Calculated properties

[PBEsol] HfZrGa2 (P21/c): atomic volume = 18 Å^3/atom
[PBEsol] LiNaBi2Te4 (No. 10): atomic volume = 30 Å^3/atom
[PBEsol] RbKAg2Cl6 (P-1), at 4 GPa: atomic volume = 23 Å^3/atom
[rVV10] SiHBr3 (No. 173), under 2 GPa: atomic volume = 25 Å^3/atom